Simulation summary

PBEsol predicts that the band of the bend of OH bonded to Al and Si (the higher in wavenumber of 2 such; one mode per cell) at the reacting site after the step O-SiMe3* + AlMe3 → O-AlMe2* + SiMe4 (earlier: SiMe3(NMe2) binds at O-H and loses NMe2 as HNMe2) on (101)-oriented alpha-cristobalite SiO₂ with 4.9 Q3 Si-OH surface sites per nm² (1.6 nm² supercell) (remark: not checked against measurements; the product may have lower forms) has a surface-normal component of the infrared intensity per cell of 76 km/mol.